Relaxed structures from a DFT study of these cases:
- the reaction Ge(HCOO)3* + HCOOH(g) → Ge(HCOO)4* + H* (on O) at a top Ge atom (originally bonded to 5 O) on bare rutile GeO2(110)
- the reaction Ge(HCOO)4* + 4 H* (on O) → Ge vacancy holding 4 H + Ge(HCOO)4(g) at a top Ge atom (originally bonded to 5 O) on bare rutile GeO2(110)
- the reaction Ge* + 4 HCOOH(g) → Ge vacancy holding 4 H + Ge(HCOO)4(g) at a top Ge atom (originally bonded to 5 O) on bare rutile GeO2(110)
- the etch reaction GeO2(s) + 4 HCOOH(g) → Ge(HCOO)4(g) + 2 H2O(g) of bulk GeO2 (P42/mnm)
- a top Ge atom (originally bonded to 5 O) carrying 3 HCOO (the surface has 3 H on its O atoms) on bare rutile GeO2(110)
- a top Ge atom (originally bonded to 5 O) carrying 4 HCOO (the surface has 4 H on its O atoms) on bare rutile GeO2(110)

They can include metastable forms and reference structures, such as a clean host or a free molecule. Learned potentials proposed many of the starting structures, and made any amorphous part.

A slab (63 Ge, 4 H and 128 O atoms), relaxed in r2SCAN+rVV10 with the first 96 atoms held:
195
Lattice="13.0533 0 0 -5.9274 10.9367 0 0 0 32.5" pbc="T T F"
O 6.525 0 6
O 9.047 1.367 6
O 11.57 2.734 6
O 1.039 4.101 6
O 3.561 5.469 6
O 6.084 6.836 6
O 8.606 8.203 6
O -1.925 9.57 6
Ge 7.786 0.684 7.066
Ge 10.309 2.051 7.066
Ge -0.222 3.418 7.066
Ge 2.3 4.785 7.066
Ge 4.822 6.152 7.066
Ge 7.345 7.519 7.066
Ge -3.186 8.886 7.066
Ge -0.664 10.253 7.066
O 11.24 0.332 7.162
O 4.332 1.034 7.163
O 0.709 1.699 7.162
O 6.855 2.402 7.163
O 3.231 3.066 7.162
O 9.377 3.769 7.163
O 5.753 4.434 7.162
O -1.154 5.136 7.163
O 8.276 5.801 7.162
O 1.369 6.503 7.163
O -2.255 7.168 7.162
O 3.891 7.87 7.163
O 0.267 8.535 7.162
O 6.414 9.237 7.163
O 2.79 9.902 7.162
O -4.117 10.604 7.163
Ge 13.052 0 7.459
Ge 2.521 1.367 7.459
Ge 5.043 2.734 7.459
Ge 7.566 4.101 7.459
Ge 10.088 5.468 7.459
Ge -0.443 6.835 7.459
Ge 2.079 8.203 7.459
Ge 4.602 9.57 7.459
O 6.525 0 8.44
O 9.047 1.367 8.44
O 11.569 2.734 8.44
O 1.038 4.101 8.44
O 3.561 5.468 8.44
O 6.083 6.835 8.44
O 8.606 8.202 8.44
O -1.925 9.569 8.44
O 13.051 0 9.256
O 2.52 1.367 9.256
O 5.043 2.734 9.256
O 7.565 4.101 9.256
O 10.087 5.468 9.256
O -0.444 6.836 9.256
O 2.079 8.203 9.256
O 4.601 9.57 9.256
Ge 6.524 0 10.282
Ge 9.046 1.367 10.282
Ge 11.569 2.734 10.282
Ge 1.038 4.101 10.282
Ge 3.56 5.468 10.282
Ge 6.083 6.835 10.282
Ge 8.605 8.202 10.282
Ge -1.926 9.569 10.282
O 4.682 0.388 10.39
O 10.889 0.978 10.391
O 7.204 1.756 10.39
O 0.358 2.345 10.391
O 9.727 3.123 10.39
O 2.88 3.713 10.391
O -0.804 4.49 10.39
O 5.403 5.08 10.391
O 1.718 5.857 10.39
O 7.925 6.447 10.391
O 4.241 7.224 10.39
O -2.606 7.814 10.391
O 6.763 8.591 10.39
O -0.083 9.181 10.391
O -3.768 9.958 10.39
O 2.439 10.548 10.391
Ge 1.259 0.683 10.512
Ge 3.781 2.051 10.512
Ge 6.304 3.418 10.512
Ge 8.826 4.785 10.512
Ge -1.705 6.152 10.512
Ge 0.818 7.519 10.512
Ge 3.34 8.886 10.512
Ge 5.862 10.253 10.512
O 13.051 0 11.677
O 2.52 1.367 11.677
O 5.043 2.734 11.677
O 7.565 4.101 11.677
O 10.087 5.468 11.677
O -0.444 6.835 11.677
O 2.079 8.202 11.677
O 4.601 9.569 11.677
O 9.046 1.368 12.249
O 1.049 4.107 12.248
O 6.083 6.836 12.217
O -1.937 9.564 12.248
O 6.52 0 12.254
O -1.481 2.735 12.254
O 3.588 5.483 12.267
O 8.577 8.188 12.266
Ge 7.784 0.682 13.413
Ge 10.309 2.053 13.413
Ge -0.21 3.423 13.414
Ge 2.323 4.799 13.41
Ge -3.211 8.872 13.41
Ge -0.677 10.248 13.414
O 11.198 0.391 13.55
O 4.358 0.974 13.525
O 0.682 1.76 13.524
O 3.206 3.117 13.538
O -1.117 5.078 13.532
Ge 4.867 6.187 13.475
O 1.394 6.453 13.535
O -2.281 7.218 13.534
Ge 7.298 7.485 13.473
O 0.229 8.593 13.531
O 2.759 9.968 13.549
O -4.093 10.554 13.539
Ge -0.002 0.006 13.612
Ge 2.52 1.367 13.645
O 6.895 2.343 13.551
Ge 5.042 2.729 13.613
O 9.406 3.703 13.55
Ge 7.566 4.102 13.642
O 5.737 4.466 13.561
Ge -2.959 5.466 13.621
O 8.26 5.827 13.554
O 3.905 7.844 13.554
Ge 2.071 8.205 13.621
O 6.429 9.206 13.562
Ge 4.6 9.569 13.641
Ge -0.444 6.836 13.651
O 6.521 0.002 14.677
O 9.046 1.367 14.67
O -1.481 2.732 14.677
O 1.051 4.097 14.664
O 3.556 5.475 14.674
O 6.083 6.837 14.672
O 8.611 8.195 14.673
O -1.938 9.573 14.664
O -0.001 0.063 15.458
O 2.519 1.368 15.5
O 5.04 2.674 15.458
O 7.581 4.087 15.547
O -2.921 5.457 15.466
O -0.444 6.836 15.5
O 2.033 8.215 15.466
O 4.583 9.585 15.546
H 5.881 5.756 16.286
H 6.286 7.92 16.26
Ge 9.046 1.367 16.455
Ge -1.489 2.754 16.47
Ge 1.055 4.101 16.46
Ge 3.552 5.562 16.47
Ge 8.613 8.108 16.47
Ge -1.944 9.57 16.459
Ge 0.6 10.917 16.47
Ge 6.248 3.369 16.734
O 5.351 5.047 16.72
O 6.812 8.622 16.712
Ge 5.917 10.301 16.732
O 4.71 0.332 16.776
O 10.856 1.025 16.775
O 7.236 1.709 16.774
O 0.329 2.402 16.778
O 9.741 3.067 16.775
O 2.865 3.8 16.775
O -0.758 4.436 16.752
Ge 8.87 4.92 16.774
O 1.706 5.806 16.757
O -2.595 7.865 16.758
Ge 3.294 8.751 16.774
O -0.13 9.235 16.753
O -3.754 9.871 16.774
O 2.424 10.604 16.775
Ge 1.275 0.676 16.868
Ge 3.763 2.057 16.869
Ge -1.675 6.156 16.88
O 7.995 6.512 16.862
O 4.169 7.159 16.861
Ge 0.785 7.515 16.88
O 13.03 0 17.911
O 2.519 1.366 17.95
O 5.062 2.731 17.911
O -2.902 5.395 17.935
O 2.013 8.275 17.934
O 7.577 4.074 17.957
O -0.445 6.835 17.971
O 4.588 9.595 17.957
H 7.22 4.683 18.617
H 4.947 8.982 18.611

A slab (63 Ge, 4 H and 128 O atoms), relaxed in r2SCAN+rVV10 with the first 96 atoms held:
195
Lattice="13.0533 0 0 -5.9274 10.9367 0 0 0 32.5" pbc="T T F"
O 6.525 0 6
O 9.047 1.367 6
O 11.57 2.734 6
O 1.039 4.101 6
O 3.561 5.469 6
O 6.084 6.836 6
O 8.606 8.203 6
O -1.925 9.57 6
Ge 7.786 0.684 7.066
Ge 10.309 2.051 7.066
Ge -0.222 3.418 7.066
Ge 2.3 4.785 7.066
Ge 4.822 6.152 7.066
Ge 7.345 7.519 7.066
Ge -3.186 8.886 7.066
Ge -0.664 10.253 7.066
O 11.24 0.332 7.162
O 4.332 1.034 7.163
O 0.709 1.699 7.162
O 6.855 2.402 7.163
O 3.231 3.066 7.162
O 9.377 3.769 7.163
O 5.753 4.434 7.162
O -1.154 5.136 7.163
O 8.276 5.801 7.162
O 1.369 6.503 7.163
O -2.255 7.168 7.162
O 3.891 7.87 7.163
O 0.267 8.535 7.162
O 6.414 9.237 7.163
O 2.79 9.902 7.162
O -4.117 10.604 7.163
Ge 13.052 0 7.459
Ge 2.521 1.367 7.459
Ge 5.043 2.734 7.459
Ge 7.566 4.101 7.459
Ge 10.088 5.468 7.459
Ge -0.443 6.835 7.459
Ge 2.079 8.203 7.459
Ge 4.602 9.57 7.459
O 6.525 0 8.44
O 9.047 1.367 8.44
O 11.569 2.734 8.44
O 1.038 4.101 8.44
O 3.561 5.468 8.44
O 6.083 6.835 8.44
O 8.606 8.202 8.44
O -1.925 9.569 8.44
O 13.051 0 9.256
O 2.52 1.367 9.256
O 5.043 2.734 9.256
O 7.565 4.101 9.256
O 10.087 5.468 9.256
O -0.444 6.836 9.256
O 2.079 8.203 9.256
O 4.601 9.57 9.256
Ge 6.524 0 10.282
Ge 9.046 1.367 10.282
Ge 11.569 2.734 10.282
Ge 1.038 4.101 10.282
Ge 3.56 5.468 10.282
Ge 6.083 6.835 10.282
Ge 8.605 8.202 10.282
Ge -1.926 9.569 10.282
O 4.682 0.388 10.39
O 10.889 0.978 10.391
O 7.204 1.756 10.39
O 0.358 2.345 10.391
O 9.727 3.123 10.39
O 2.88 3.713 10.391
O -0.804 4.49 10.39
O 5.403 5.08 10.391
O 1.718 5.857 10.39
O 7.925 6.447 10.391
O 4.241 7.224 10.39
O -2.606 7.814 10.391
O 6.763 8.591 10.39
O -0.083 9.181 10.391
O -3.768 9.958 10.39
O 2.439 10.548 10.391
Ge 1.259 0.683 10.512
Ge 3.781 2.051 10.512
Ge 6.304 3.418 10.512
Ge 8.826 4.785 10.512
Ge -1.705 6.152 10.512
Ge 0.818 7.519 10.512
Ge 3.34 8.886 10.512
Ge 5.862 10.253 10.512
O 13.051 0 11.677
O 2.52 1.367 11.677
O 5.043 2.734 11.677
O 7.565 4.101 11.677
O 10.087 5.468 11.677
O -0.444 6.835 11.677
O 2.079 8.202 11.677
O 4.601 9.569 11.677
O 9.045 1.368 12.25
O 1.05 4.105 12.249
O 6.083 6.833 12.212
O -1.935 9.563 12.247
O 6.52 0 12.255
O -1.482 2.736 12.255
O 3.591 5.482 12.269
O 8.58 8.187 12.261
Ge 7.784 0.681 13.412
Ge 10.308 2.053 13.413
Ge -0.209 3.422 13.415
Ge 2.325 4.797 13.41
Ge -3.209 8.872 13.406
Ge -0.677 10.247 13.415
O 4.36 0.974 13.527
O 0.682 1.76 13.525
O 3.207 3.115 13.542
O -1.117 5.076 13.531
Ge 4.87 6.189 13.481
O 1.394 6.451 13.533
O -2.28 7.215 13.536
Ge 7.298 7.487 13.465
O 0.23 8.591 13.533
O 2.758 9.967 13.549
O -4.092 10.554 13.535
Ge -0.002 0.006 13.61
O 11.197 0.392 13.55
Ge 2.521 1.365 13.645
O 6.895 2.345 13.556
Ge 5.043 2.73 13.616
O 9.403 3.702 13.555
Ge 7.563 4.106 13.649
O 5.738 4.466 13.566
Ge -2.958 5.463 13.622
O 8.262 5.827 13.558
O 3.904 7.843 13.551
Ge 2.072 8.203 13.62
O 6.43 9.21 13.554
Ge 4.6 9.568 13.638
Ge -0.443 6.833 13.65
O 6.522 0.001 14.679
O 9.044 1.367 14.67
O 11.57 2.731 14.679
O 1.051 4.095 14.666
O 3.557 5.472 14.676
O 6.086 6.853 14.664
O -4.44 8.198 14.664
O -1.937 9.57 14.662
O 0 0.06 15.455
O 2.52 1.36 15.501
O 5.041 2.672 15.465
O -2.917 5.443 15.469
O -0.441 6.826 15.501
O 2.034 8.206 15.465
O 4.582 9.579 15.54
O 7.573 4.088 15.562
H 6.296 7.928 16.177
Ge 9.052 1.351 16.451
Ge -1.487 2.743 16.472
Ge 1.057 4.091 16.461
Ge 3.553 5.553 16.472
H 5.898 5.786 16.539
Ge 8.612 8.105 16.459
Ge -1.942 9.558 16.457
Ge 0.602 10.905 16.471
Ge 6.242 3.359 16.747
O 6.807 8.612 16.68
Ge 5.919 10.287 16.726
O 4.709 0.319 16.773
O 10.86 1.01 16.77
O 7.242 1.694 16.797
O 0.329 2.392 16.78
O 9.744 3.05 16.8
O 2.866 3.787 16.776
O -0.757 4.426 16.759
Ge 8.863 4.926 16.776
O 5.328 5.021 16.756
O 1.708 5.794 16.763
O 7.99 6.51 16.831
O -2.595 7.854 16.752
Ge 3.297 8.739 16.771
O -0.128 9.224 16.753
O -3.753 9.861 16.771
O 2.428 10.589 16.772
Ge 1.274 0.666 16.866
Ge 3.762 2.042 16.872
Ge -1.675 6.145 16.879
O 4.172 7.149 16.857
Ge 0.787 7.503 16.88
O 5.068 2.692 17.921
O 7.529 4.146 17.944
O -2.908 5.388 17.938
O 2.015 8.264 17.933
O 7.104 10.919 17.907
O 2.517 1.352 17.951
O -0.446 6.826 17.97
O 4.594 9.577 17.955
H 4.96 8.948 18.591
H 7.757 3.744 18.788

A molecule (4 C, 1 Ge, 4 H and 8 O atoms), relaxed in r2SCAN+rVV10:
17
pbc="F F F"
Ge 0.021 0.016 -0.021
O -2.619 1.768 0.028
C -2.206 1.341 1.072
O -1.125 0.585 1.258
H -2.69 1.53 2.042
O 1.582 0.366 1.052
C 2.356 -0.001 0.105
O 1.826 -0.33 -0.98
H 3.434 -0.009 0.257
O -0.915 0.154 -1.698
C -0.585 1.382 -1.819
O 0.152 1.872 -0.935
H -0.937 1.958 -2.674
O -0.358 -1.741 0.176
C 0.479 -2.688 0.6
O 1.623 -2.544 0.937
H -0.039 -3.659 0.6

A molecule (4 C, 1 Ge, 4 H and 8 O atoms), relaxed in r2SCAN+rVV10:
17
pbc="F F F"
Ge -0.001 0 0
O 1.025 -0.409 1.411
C 2.085 0.395 1.524
O 2.321 1.299 0.767
H 2.7 0.117 2.389
O -0.807 1.525 0.492
C -1.919 1.761 -0.207
O -2.33 1.034 -1.073
H -2.399 2.693 0.116
O 2.069 -1.343 -1.251
C 1.695 -0.431 -1.94
O 0.702 0.395 -1.601
H 2.114 -0.164 -2.918
O -2.058 -0.994 1.557
C -1.86 -1.725 0.623
O -0.923 -1.508 -0.302
H -2.416 -2.647 0.414

A slab (63 Ge, 4 H and 128 O atoms), relaxed in r2SCAN+rVV10 with the first 96 atoms held:
195
Lattice="13.0533 0 0 -5.9274 10.9367 0 0 0 32.5" pbc="T T F"
O 6.525 0 6
O 9.047 1.367 6
O 11.57 2.734 6
O 1.039 4.101 6
O 3.561 5.469 6
O 6.084 6.836 6
O 8.606 8.203 6
O -1.925 9.57 6
Ge 7.786 0.684 7.066
Ge 10.309 2.051 7.066
Ge -0.222 3.418 7.066
Ge 2.3 4.785 7.066
Ge 4.822 6.152 7.066
Ge 7.345 7.519 7.066
Ge -3.186 8.886 7.066
Ge -0.664 10.253 7.066
O 11.24 0.332 7.162
O 4.332 1.034 7.163
O 0.709 1.699 7.162
O 6.855 2.402 7.163
O 3.231 3.066 7.162
O 9.377 3.769 7.163
O 5.753 4.434 7.162
O -1.154 5.136 7.163
O 8.276 5.801 7.162
O 1.369 6.503 7.163
O -2.255 7.168 7.162
O 3.891 7.87 7.163
O 0.267 8.535 7.162
O 6.414 9.237 7.163
O 2.79 9.902 7.162
O -4.117 10.604 7.163
Ge 13.052 0 7.459
Ge 2.521 1.367 7.459
Ge 5.043 2.734 7.459
Ge 7.566 4.101 7.459
Ge 10.088 5.468 7.459
Ge -0.443 6.835 7.459
Ge 2.079 8.203 7.459
Ge 4.602 9.57 7.459
O 6.525 0 8.44
O 9.047 1.367 8.44
O 11.569 2.734 8.44
O 1.038 4.101 8.44
O 3.561 5.468 8.44
O 6.083 6.835 8.44
O 8.606 8.202 8.44
O -1.925 9.569 8.44
O 13.051 0 9.256
O 2.52 1.367 9.256
O 5.043 2.734 9.256
O 7.565 4.101 9.256
O 10.087 5.468 9.256
O -0.444 6.836 9.256
O 2.079 8.203 9.256
O 4.601 9.57 9.256
Ge 6.524 0 10.282
Ge 9.046 1.367 10.282
Ge 11.569 2.734 10.282
Ge 1.038 4.101 10.282
Ge 3.56 5.468 10.282
Ge 6.083 6.835 10.282
Ge 8.605 8.202 10.282
Ge -1.926 9.569 10.282
O 4.682 0.388 10.39
O 10.889 0.978 10.391
O 7.204 1.756 10.39
O 0.358 2.345 10.391
O 9.727 3.123 10.39
O 2.88 3.713 10.391
O -0.804 4.49 10.39
O 5.403 5.08 10.391
O 1.718 5.857 10.39
O 7.925 6.447 10.391
O 4.241 7.224 10.39
O -2.606 7.814 10.391
O 6.763 8.591 10.39
O -0.083 9.181 10.391
O -3.768 9.958 10.39
O 2.439 10.548 10.391
Ge 1.259 0.683 10.512
Ge 3.781 2.051 10.512
Ge 6.304 3.418 10.512
Ge 8.826 4.785 10.512
Ge -1.705 6.152 10.512
Ge 0.818 7.519 10.512
Ge 3.34 8.886 10.512
Ge 5.862 10.253 10.512
O 13.051 0 11.677
O 2.52 1.367 11.677
O 5.043 2.734 11.677
O 7.565 4.101 11.677
O 10.087 5.468 11.677
O -0.444 6.835 11.677
O 2.079 8.202 11.677
O 4.601 9.569 11.677
O 9.046 1.367 12.249
O 1.049 4.107 12.248
O 6.083 6.836 12.217
O -1.937 9.564 12.248
O 6.52 0 12.254
O -1.481 2.735 12.254
O 3.588 5.483 12.267
O 8.577 8.188 12.266
Ge 7.784 0.682 13.413
Ge 10.309 2.053 13.413
Ge -0.21 3.423 13.414
Ge 2.323 4.798 13.41
Ge -3.211 8.872 13.41
Ge -0.677 10.248 13.414
O 11.198 0.391 13.55
O 4.358 0.974 13.525
O 0.682 1.76 13.524
O 3.206 3.117 13.538
O -1.117 5.078 13.532
Ge 4.867 6.186 13.474
O 1.394 6.453 13.535
O -2.281 7.218 13.534
Ge 7.298 7.485 13.473
O 0.229 8.593 13.531
O 2.759 9.968 13.549
O -4.093 10.554 13.539
Ge -0.002 0.006 13.612
Ge 2.52 1.367 13.645
O 6.895 2.343 13.551
Ge 5.042 2.729 13.613
O 9.406 3.703 13.55
Ge 7.566 4.102 13.642
O 5.737 4.466 13.561
Ge -2.959 5.466 13.621
O 8.26 5.827 13.554
O 3.905 7.844 13.554
Ge 2.071 8.205 13.621
O 6.429 9.206 13.562
Ge 4.6 9.569 13.641
Ge -0.444 6.836 13.651
O 6.521 0.002 14.677
O 9.046 1.367 14.67
O -1.481 2.732 14.677
O 1.051 4.097 14.664
O 3.556 5.475 14.674
O 6.083 6.837 14.672
O 8.611 8.195 14.674
O -1.938 9.573 14.664
O -0.001 0.062 15.458
O 2.519 1.368 15.5
O 5.04 2.674 15.458
O 7.581 4.087 15.547
O -2.921 5.457 15.466
O -0.444 6.836 15.5
O 2.033 8.215 15.466
O 4.583 9.585 15.546
H 5.881 5.755 16.283
H 6.286 7.919 16.262
Ge 9.046 1.367 16.455
Ge -1.489 2.754 16.47
Ge 1.055 4.101 16.46
Ge 3.552 5.562 16.47
Ge 8.613 8.108 16.47
Ge -1.944 9.57 16.459
Ge 0.6 10.917 16.47
Ge 6.248 3.369 16.734
O 5.352 5.047 16.719
O 6.812 8.622 16.712
Ge 5.917 10.301 16.732
O 4.71 0.332 16.776
O 10.856 1.025 16.775
O 7.236 1.709 16.774
O 0.329 2.402 16.778
O 9.741 3.067 16.775
O 2.865 3.8 16.775
O -0.758 4.436 16.752
Ge 8.871 4.92 16.774
O 1.706 5.806 16.757
O -2.595 7.865 16.758
Ge 3.294 8.75 16.774
O -0.13 9.235 16.753
O -3.754 9.871 16.774
O 2.424 10.604 16.775
Ge 1.275 0.677 16.868
Ge 3.763 2.057 16.869
Ge -1.674 6.156 16.88
O 7.995 6.512 16.862
O 4.169 7.159 16.861
Ge 0.785 7.515 16.88
O 13.03 0 17.911
O 2.519 1.366 17.95
O 5.062 2.731 17.911
O -2.901 5.395 17.935
O 2.013 8.275 17.934
O 7.577 4.074 17.957
O -0.444 6.835 17.971
O 4.588 9.595 17.957
H 7.22 4.683 18.616
H 4.946 8.983 18.612

A slab (63 Ge, 4 H and 128 O atoms), relaxed in r2SCAN+rVV10 with the first 96 atoms held:
195
Lattice="13.0533 0 0 -5.9274 10.9367 0 0 0 32.5" pbc="T T F"
O 6.525 0 6
O 9.047 1.367 6
O 11.57 2.734 6
O 1.039 4.101 6
O 3.561 5.469 6
O 6.084 6.836 6
O 8.606 8.203 6
O -1.925 9.57 6
Ge 7.786 0.684 7.066
Ge 10.309 2.051 7.066
Ge -0.222 3.418 7.066
Ge 2.3 4.785 7.066
Ge 4.822 6.152 7.066
Ge 7.345 7.519 7.066
Ge -3.186 8.886 7.066
Ge -0.664 10.253 7.066
O 11.24 0.332 7.162
O 4.332 1.034 7.163
O 0.709 1.699 7.162
O 6.855 2.402 7.163
O 3.231 3.066 7.162
O 9.377 3.769 7.163
O 5.753 4.434 7.162
O -1.154 5.136 7.163
O 8.276 5.801 7.162
O 1.369 6.503 7.163
O -2.255 7.168 7.162
O 3.891 7.87 7.163
O 0.267 8.535 7.162
O 6.414 9.237 7.163
O 2.79 9.902 7.162
O -4.117 10.604 7.163
Ge 13.052 0 7.459
Ge 2.521 1.367 7.459
Ge 5.043 2.734 7.459
Ge 7.566 4.101 7.459
Ge 10.088 5.468 7.459
Ge -0.443 6.835 7.459
Ge 2.079 8.203 7.459
Ge 4.602 9.57 7.459
O 6.525 0 8.44
O 9.047 1.367 8.44
O 11.569 2.734 8.44
O 1.038 4.101 8.44
O 3.561 5.468 8.44
O 6.083 6.835 8.44
O 8.606 8.202 8.44
O -1.925 9.569 8.44
O 13.051 0 9.256
O 2.52 1.367 9.256
O 5.043 2.734 9.256
O 7.565 4.101 9.256
O 10.087 5.468 9.256
O -0.444 6.836 9.256
O 2.079 8.203 9.256
O 4.601 9.57 9.256
Ge 6.524 0 10.282
Ge 9.046 1.367 10.282
Ge 11.569 2.734 10.282
Ge 1.038 4.101 10.282
Ge 3.56 5.468 10.282
Ge 6.083 6.835 10.282
Ge 8.605 8.202 10.282
Ge -1.926 9.569 10.282
O 4.682 0.388 10.39
O 10.889 0.978 10.391
O 7.204 1.756 10.39
O 0.358 2.345 10.391
O 9.727 3.123 10.39
O 2.88 3.713 10.391
O -0.804 4.49 10.39
O 5.403 5.08 10.391
O 1.718 5.857 10.39
O 7.925 6.447 10.391
O 4.241 7.224 10.39
O -2.606 7.814 10.391
O 6.763 8.591 10.39
O -0.083 9.181 10.391
O -3.768 9.958 10.39
O 2.439 10.548 10.391
Ge 1.259 0.683 10.512
Ge 3.781 2.051 10.512
Ge 6.304 3.418 10.512
Ge 8.826 4.785 10.512
Ge -1.705 6.152 10.512
Ge 0.818 7.519 10.512
Ge 3.34 8.886 10.512
Ge 5.862 10.253 10.512
O 13.051 0 11.677
O 2.52 1.367 11.677
O 5.043 2.734 11.677
O 7.565 4.101 11.677
O 10.087 5.468 11.677
O -0.444 6.835 11.677
O 2.079 8.202 11.677
O 4.601 9.569 11.677
O 9.045 1.368 12.25
O 1.05 4.105 12.249
O 6.083 6.833 12.212
O -1.935 9.563 12.247
O 6.52 0 12.255
O -1.482 2.736 12.255
O 3.591 5.482 12.269
O 8.58 8.187 12.261
Ge 7.784 0.681 13.413
Ge 10.308 2.053 13.413
Ge -0.209 3.422 13.415
Ge 2.325 4.797 13.41
Ge -3.209 8.872 13.406
Ge -0.677 10.247 13.415
O 4.36 0.974 13.527
O 0.682 1.76 13.525
O 3.207 3.115 13.541
O -1.117 5.076 13.531
Ge 4.87 6.188 13.481
O 1.394 6.451 13.533
O -2.28 7.215 13.536
Ge 7.298 7.488 13.465
O 0.23 8.591 13.533
O 2.758 9.967 13.549
O -4.092 10.554 13.535
Ge -0.002 0.006 13.61
O 11.197 0.392 13.55
Ge 2.521 1.365 13.645
O 6.895 2.345 13.556
Ge 5.043 2.73 13.616
O 9.403 3.702 13.555
Ge 7.563 4.106 13.649
O 5.738 4.466 13.565
Ge -2.958 5.463 13.622
O 8.262 5.827 13.558
O 3.904 7.843 13.551
Ge 2.072 8.203 13.62
O 6.43 9.21 13.555
Ge 4.6 9.568 13.638
Ge -0.443 6.833 13.65
O 6.522 0.001 14.679
O 9.044 1.367 14.67
O 11.57 2.731 14.679
O 1.051 4.095 14.666
O 3.557 5.472 14.676
O 6.086 6.854 14.664
O -4.44 8.198 14.664
O -1.937 9.57 14.662
O 0 0.06 15.455
O 2.52 1.36 15.501
O 5.041 2.672 15.465
O -2.917 5.443 15.47
O -0.442 6.827 15.501
O 2.034 8.206 15.465
O 4.582 9.579 15.54
O 7.573 4.088 15.562
H 6.296 7.928 16.177
Ge 9.052 1.351 16.451
Ge -1.487 2.743 16.472
Ge 1.057 4.091 16.461
Ge 3.553 5.553 16.472
H 5.898 5.786 16.539
Ge 8.612 8.105 16.459
Ge -1.942 9.558 16.457
Ge 0.602 10.905 16.471
Ge 6.241 3.359 16.747
O 6.806 8.612 16.68
Ge 5.919 10.287 16.726
O 4.709 0.319 16.773
O 10.86 1.009 16.77
O 7.242 1.694 16.796
O 0.329 2.392 16.78
O 9.744 3.05 16.8
O 2.866 3.787 16.776
O -0.758 4.426 16.759
Ge 8.862 4.926 16.777
O 5.328 5.021 16.756
O 1.707 5.794 16.763
O 7.99 6.51 16.831
O -2.595 7.854 16.752
Ge 3.297 8.739 16.771
O -0.128 9.224 16.753
O -3.753 9.861 16.771
O 2.428 10.59 16.772
Ge 1.274 0.665 16.866
Ge 3.762 2.042 16.872
Ge -1.675 6.145 16.879
O 4.172 7.149 16.857
Ge 0.786 7.503 16.88
O 5.068 2.691 17.921
O 7.529 4.146 17.944
O -2.908 5.388 17.938
O 2.015 8.264 17.933
O 7.104 10.918 17.907
O 2.517 1.352 17.951
O -0.447 6.826 17.97
O 4.594 9.577 17.955
H 4.96 8.947 18.59
H 7.755 3.746 18.789
